Computed values

r2SCAN run on Mg₄LaSi₂ (P4₂/mnm) finished: volume = 21.8 Å3/atom
r2SCAN run on Sn₄ZnAg₃Ca₂ (P-4m2) finished: volume = 23.9 Å3/atom